Simulation summary

compound & symmetry & system & measured & theory & remark & result \\
\hline
Na$_{2}$LiRhH$_{6}$ & Fm-3m, No. 225 & - & - & LDA & - & static dielectric constant ε$_{0}$ 10.5 \\
InTaO$_{4}$ & Cmmm, No. 65 & +4.5% shear strain between [010] and [100] & - & HISS & - & theoretical minimum direct energy gap 5.005 eV \\
Ta$_{2}$BeNb$_{3}$ & R-3m, No. 166 & - & - & HSE06 & - & frequency of the lowest Γ-point optical mode (negative values denote imaginary frequencies) -83.21 cm-1 \\
Rb$_{2}$CdO$_{2}$ & I4/mmm, No. 139 & - & - & r²SCAN & - & E$_{f}$ -1.21 eV atom⁻¹ \\
L12 Pd$_{3}$Sn & Pm-3m, No. 221 & -0.75% biaxial strain in the (111) plane & unstrained Pd3Sn (ordered Cu3Au type, Pm-3m): a = 3.978 Å & r²SCAN & - & unit-cell parameter a 3.990 Å; ρ$_{calc}$ 11.45 g/cm³; mean nearest-neighbor separation 2.808 Å; minimum distance from Sn to its nearest neighbors 2.808 Å; longest Sn–X distance (X = first-shell neighbor) 2.835 Å; perpendicular strain ε$_{⊥}$ along the (111) normal 0.681 % \\
Cd3Zn3S2Se4 & P3m1 & - & - & PET-OMat-S (machine-learned potential) & - & mean atomic volume 25.5 Å³ per atom \\
K$_{2}$PdO$_{3}$ & C2/m, No. 12 & - & - & PBEsol & - & mean atomic volume 13.8 Å³ per atom \\
ZrTiSe$_{4}$ & P2/m, No. 10 & -1.5% biaxial strain in the (100) plane & - & vdW-DF2 & - & theoretical VBM–CBM gap 0.00 eV \\
Na$_{2}$CdGeSe$_{4}$ & I-4, No. 82 & - & - & PET-MAD-S 1.6 (machine-learned potential) & - & polycrystalline shear modulus in the Voigt-Reuss-Hill approximation 8.13 GPa; aggregate Young's modulus Y (VRH) 22.22 GPa; elastic stiffness coefficient c$_{11}$ 50.64 GPa; elastic stiffness coefficient c$_{12}$ 24.37 GPa; elastic stiffness coefficient c$_{13}$ 25.43 GPa; elastic stiffness coefficient c$_{33}$ 24.65 GPa \\
Ca$_{3}$As$_{2}$P & P-62m, No. 189 & +1.5% uniaxial strain along [0001] & - & PBEsol & - & mean atomic volume 24.9 Å³ per atom \\
InAlN$_{2}$ & R3m, No. 160 & -1.6% biaxial strain in the (10-10) plane & Al0.5In0.5N (alloy, wurtzite, P63mc): optical gap 2.56 eV (film, sputtered on sapphire, degenerate n-type 10^20-10^21 cm-3, Burstein-Moss shifted) & GLLB-SC & - & theoretical minimum direct energy gap 1.943 eV \\
CeNa2CsCl6 & R3 & - & - & MACE-MPA-0 (machine-learned potential) & - & frequency of the lowest Γ-point optical mode (negative values denote imaginary frequencies) 28.91 cm-1 \\
AgPt$_{2}$Ga & I4/mmm, No. 139 & - & - & r²SCAN & - & E$_{f}$ -0.34 eV atom⁻¹ \\
SrAl$_{2}$HfO$_{6}$ & R3, No. 146 & - & - & HISS & - & theoretical VBM–CBM gap 7.42 eV \\
LaAlTe$_{2}$ & Pm, No. 6 & - & - & MN15-L & - & theoretical minimum direct energy gap 0.777 eV \\
Li$_{2}$PdO$_{3}$ & C2/m, No. 12 & - & - & r²SCAN & - & frequency of the lowest Γ-point optical mode (negative values denote imaginary frequencies) 186.3 cm-1; mean electronic dielectric constant ε$_{∞}$ 6.040; direction-averaged n(0) 2.458 \\
Zr$_{2}$S$_{2}$SeTe & P3m1, No. 156 & - & - & LDA & - & E$_{f}$ -1.39 eV atom⁻¹ \\
La$_{2}$Ag$_{3}$Si & Pmm2, No. 25 & - & - & PBEsol & - & mean atomic volume 23.0 Å³ per atom \\
SrGa$_{2}$ & P6$_{3}$/mmc, No. 194 & - & - & PBEsol & doubtful & intraband plasma energy for polarisation parallel to the c axis 1.779 eV; ρλ along the c-axis 76.22 10⁻¹⁶ Ω m² \\
Hg$_{4}$Se$_{3}$S & P-43m, No. 215 & - & - & B3PW91 & - & theoretical VBM–CBM gap 0.00 eV \\
Ba2SeS & P4/mmm & - & - & AM05 & - & theoretical VBM–CBM gap 2.07 eV \\
hexagonal LiO & P63/mmc & -1% uniaxial strain along [11-20] & - & r²SCAN & - & mean κ$_{lat}$ (T = 300 K) 7.529 W m-1 K-1; phonon thermal conductivity κ$_{ph}$ in the plane normal to c at 300 K 8.176 W m-1 K-1; direction-averaged lattice contribution to the thermal conductivity at 300 K with every element isotopically pure 7.613 W m-1 K-1 \\
BaPdGe$_{3}$ & I4mm, No. 107 & -1% uniaxial strain along [110] & - & PBEsol & without LO-TO splitting & highest Γ-point phonon frequency 207 cm-1 \\
AlNbO4 & I-4m2 & +2% biaxial strain in the (001) plane & - & SCAN & - & mean atomic volume 11.6 Å³ per atom \\